When a Pt-on-Ni substitution (PtNi) in HfZrNi2Ge4 in P4mm (1 of 8 replaced) is calculated with DFT (PBEsol), the density of states within about 0.4 eV of the Fermi energy is 0.600 states/eV per atom.

We ran PET-OMat-S (machine-learned potential) on a (110)-oriented Sc6As2S surface in C2/m (t_film = 7.0 Å) and found that its surface energy is 1.24 J m-2.

We ran LDA+SOC on the (001) surface of Rb in I4/mmm (16.0 Å film) (remark: doubtful) and found that its density of states within about 0.2 eV of the Fermi energy is 1.091 states/eV per atom.

We ran hybrid DFT (HSE06) on a thin film exposing the (010) face of Li2PbO3 (slab thickness of about 14 Å) and found that its ionization potential is 6.34 eV.

When Hf substituting for Ta in TaPd2 in Immm (1 in 9) is calculated with vdW-DF2, the density of states within about 0.4 eV of the Fermi energy is 0.655 states/eV per atom.

When a (100)-oriented Ir2Rh surface in I4/mmm (t_film = 4.0 Å) is calculated with DFT (PBEsol) (remark: doubtful), the density of states within about 0.2 eV of the Fermi energy is 1.892 states/eV per atom.

We ran DFT (PBEsol) on Sr2Na4SeS3 in Cm (remark: doubtful) and found that its hole effective mass m_h* harmonically averaged over directions is 0.933 mₑ.

We ran AM05 on a Sc-on-Ti substitution (ScTi) in L12 TiPd3 (x_Sc = 25%) (remark: doubtful: the average over energy may be far from the value at the Fermi level itself, and can even change the other way) and found that its density of states within about 0.4 eV of the Fermi energy is 0.307 states/eV per atom.

When a (100)-oriented Mg2AgGaSe4 surface in I-42m (t_film = 11.9 Å) is calculated with mBEEF, the conduction band minimum below the vacuum level is 4.82 eV.

We ran hybrid DFT (HSE06) on a thin film exposing the (001) face of Ca8Mg2Rh (thickness ≈ 13 Å, indices referred to the ordered cell, Sr substituted for the outermost Ca) and found that its density of states within about 0.2 eV of the Fermi energy is 0.749 states/eV per atom.

We ran hybrid DFT (HSE06) on the (110) surface of Ag3Cu7 in Pmmm (6.1 Å film) (remark: doubtful: the cells may differ in a second way, such as a distortion that only some of them made, so their differences needn't come from the stated change) and found that its work function φ is 4.44 eV.

When Y3Sc2 in R-3m is calculated with DFT (PBEsol), the density of states within about 0.4 eV of the Fermi energy is 1.591 states/eV per atom.